Computed values

## Rb2NbSCl5 (P4mm)
r2SCANh results
formation energy per atom: -1.8 eV/atom